compound & space group & case & method & result \\
\hline
Nb2Pt3 & Immm & - & LDA & volume 15 Å³/atom \\
cubic Co3NiSi8 & Pm-3m & - & PBEsol+DMFT & largest lasting moment of a d shell in the paramagnet 0.000 μB; largest instantaneous moment of a d shell 1.275 μB; mass enhancement of the quasiparticles 1.076 \\
monoclinic KRbS5 & Cm & at p = 4.5 GPa & r2SCAN & volume 24 Å³/atom \\
NaPtPS4 & I4/mcm & at 0.5 GPa & r2SCAN & lattice constant a 7.233 Å; lattice constant c 12.43 Å; density 3.855 g/cm³; mean distance to the nearest neighbour 2.243 Å; shortest distance from Pt to its first shell of neighbours 2.329 Å; longest distance from Pt to its first shell of neighbours 2.329 Å \\